{"compound": "clean (0001) surface of ruthenium", "system": "reaction Hf(NMe2)4 → C8H23HfN4* + H* (by C-H scission; Hf(NMe2)4 = tetrakis(dimethylamido)hafnium) at a full inhibitor layer of ethanol (bound by EtOH → C2H5O* + ½ H2; 5.7 per nm²), 1.57 nm² supercell", "method": "r²SCAN+rVV10", "remark": "the inhibitors move aside, over an unknown barrier", "transition-state Bader charge of the reacting Ru atom [e]": 0.09, "transition-state Bader charge of the reacting C atom [e]": 0.24, "transition-state Bader charge of the reacting H atom [e]": -0.12}